| Formula | Symmetry | System | Theory | Remark | Result | experiment |
|---|---|---|---|---|---|---|
| SbGaAs₂ | Cm, monoclinic | - | LDA | - | ΔHf -0.05 eV/atom | - |
| NbOF₂ | P4/mmm, tetragonal | - | PBE | - | calculated electronic band gap 0.00 eV | - |
| CoAuIn2Al2 | R-3m | - | PBE | - | volume per atom 20.0 Å³ per atom | - |
| WMoO6 | P21 | - | mBJ | doubtful | hole effective mass (harmonic mean over directions) 1.965 mₑ | - |
| CdMgC₂S₆ | R3̄, rhombohedral | - | PBE | - | hole effective mass (harmonic mean over directions) 1.086 mₑ | - |
| double perovskite BaLaMn₂O₆ | - | ferromagnetic | PBE | - | electronic density of states near the Fermi level (within about 0.2 eV) 0.114 states/eV per atom; spin polarization around the Fermi energy 99.86 %; maximum spin magnetic moment on a single atom 3.170 μ_B | - |
| magnesium manganese osmium oxide (Mg₂MnOsO₆) | P2₁/c, monoclinic | - | PBE+U | - | lattice parameter a 5.071 angstrom; b lattice parameter 5.266 angstrom; lattice parameter c 9.302 angstrom; cell angle beta (conventional cell) 121.8 degrees | - |
| intermetallic Nb₃Mo₃CoAg | R3, rhombohedral | +1.5% biaxial strain parallel to (0001) | r2SCAN | - | magnetic moment per atom 0.27 μB per atom | - |
| titanium molybdenum nitride (TiMoN) | C2, monoclinic | - | PET-OMat-S (machine-learned potential) | - | ΔHf -0.86 eV/atom | - |
| Ga2AlSb3 | P3m1 | P3m1 order with 33% unlike pairs | PBE | - | ΔHf -0.15 eV/atom | - |
| cadmium zinc telluride (CdZnTe₂) | Pmn2₁, orthorhombic | (001) plane strained biaxially by +2%, remaining dimensions unchanged | PBE | - | calculated minimum vertical band gap 0.620 eV | - |
| NbCrPb | P-62m | - | PW91 | - | magnetic moment per atom 0.71 μB per atom | - |
| gallium aluminum phosphide (GaAl₄P₅) | I4̄m2, tetragonal | (001) plane strained biaxially by +1%, remaining dimensions unchanged | PBE | - | lowest optical-branch frequency at the BZ center (negative for an imaginary mode) 89.21 cm⁻¹; average high-frequency dielectric constant 8.677; directionally averaged long-wavelength refractive index 2.946 | - |
| TiMoS₃Se | P3m1, trigonal | - | PBE+D3(BJ) | doubtful | electronic density of states near the Fermi level (within about 0.2 eV) 0.266 states/eV per atom | - |
| Ca2Mg4AsBi3 | Cm | +1.2% uniaxial strain along [001] | SCAN | - | conduction-band effective mass 0.06 mₑ | - |
| Cd₃HgS₃Se | Pm, monoclinic | +1.5% uniaxial deformation along [001] | PBE+D3 | - | calculated minimum vertical band gap 0.540 eV | - |
| potassium niobium selenide (KNbSe₃) | R3m, rhombohedral | - | MACE-MPA-0 (machine-learned potential) | doubtful: the cell is unstable against strain in DFT | single-crystal elastic constant C11 46.11 GPa; single-crystal elastic constant C12 32.35 GPa; single-crystal elastic constant C13 16.74 GPa; single-crystal elastic constant C33 36.94 GPa; single-crystal elastic constant C44 -8.54 GPa | - |
| barium lead manganese oxide (Ba₃PbMn₄O₁₂) | P3̄m1, trigonal | - | PBE | not the ground state | calculated density 6.568 g/cm^3; mean NN distance 2.114 angstrom; lattice parameter a 5.673 angstrom; lattice parameter c 9.350 angstrom; average of the 12 shortest interatomic distances from the Pb site 2.901 angstrom | - |
| lithium tantalum niobium oxide (Li₂TaNbO₆) | C2, monoclinic | +1% uniaxial deformation along [010] | PBE | - | longest Nb bond length in the first coordination shell 2.080 angstrom; mean transverse strain ε_trans -0.072 % | - |
| Fe2CoPtNi4 | Pmmm | +0.75% shear strain between [100] and [010] | LAK | - | electronic density of states near the Fermi level (within about 0.2 eV) 0.325 states/eV per atom; spin polarization around the Fermi energy -24.90 %; maximum spin magnetic moment on a single atom 3.212 μ_B | - |
| FeAl | Pm-3m | - | PBE | - | magnetic moment per atom 0.37 μB per atom | - |
| hafnium tin sulfide (Hf₃SnS₈) | - | isolated sheet | SevenNet-l3i5 (machine-learned potential) | - | ΔHf -1.27 eV/atom | - |
| wurtzite AlAs | P63mc | +2.4% biaxial strain in the (10-10) plane | PET-OMat-S (machine-learned potential) | - | E(ε) − E(0) 11.79 meV per atom; average in-plane stress (σxx + σyy)/2 (tensile > 0) 3.270 GPa | - |
| Cu₃AsSe₄ | I4̄2m, tetragonal | - | PET-OMat-S (machine-learned potential) | - | volume per atom 22.1 Å³ per atom | - |
| hafnium zirconium tantalum nitride (HfZr₂TaN₄) | P3m1, trigonal | - | PBE | - | lattice parameter a 3.120 angstrom; lattice parameter c 22.07 angstrom; calculated density 10.67 g/cm^3; mean NN distance 2.249 angstrom; shortest N–X distance (X in the first shell) 2.225 angstrom; longest N bond length in the first coordination shell 2.330 angstrom | - |
| yttrium scandium indium nitride (Y₂ScInN₄) | R3̄m, rhombohedral | - | PET-OMat-S (machine-learned potential) | - | ΔHf -1.30 eV/atom | - |
| platinum nickel germanide (PtNiGe₂) | Pmc2₁, orthorhombic | (001) plane strained biaxially by +3.6%, remaining dimensions unchanged | SCAN | - | calculated electronic band gap 0.00 eV | - |
| CuZn₂As₂O₈ | P1̄, triclinic | +0.75% biaxial strain parallel to (010) | PBEsol | - | magnetic moment per atom 0.08 μB per atom | - |
| Cr | Im-3m | - | r2SCAN | - | single-crystal elastic constant C44 99.33 GPa | C44 99 GPa (bcc, 298 K) |
| ScGaO3 | R3c | - | revPBE | - | volume per atom 11.1 Å³ per atom | - |
| barium zinc silicide (BaZn₄Si₃) | P4/mmm, tetragonal | - | LDA | doubtful: it includes the strain energy of another functional's geometry | ΔHf -0.18 eV/atom | - |
| MoVTe2Se2 | P3m1 | - | PBEsol | - | electronic density of states near the Fermi level (within about 0.2 eV) 0.299 states/eV per atom; spin polarization around the Fermi energy -31.30 %; maximum spin magnetic moment on a single atom 0.686 μ_B | - |